Calculated properties

At the r2SCAN meta-GGA level, Cu$_6$TaVSe$_8$ (space group P$\bar{4}$m2, no. 115) shows a theoretical density of 5.808 g/cm3, a nearest-neighbor distance averaged over all atoms of 2.398 Å, a cell parameter a of 7.954 Å, a length of lattice vector c of 5.626 Å and an average distance from the Se site to its 4 nearest neighbors of 2.416 Å.